Simulation summary

| Formula | Symmetry | Theory | Result |
|---|---|---|---|
| Ca2Zn2GeSi | #187 | r2SCAN | C_abs/V of a small sphere in water (400–700 nm) 16 μm²/μm³; C_abs/V of a small sphere in water (700–1350 nm) 2.2 μm²/μm³ |
| Sr2I3Br | #12 | r2SCAN+rVV10 | atomic volume 41.5 Å³/atom |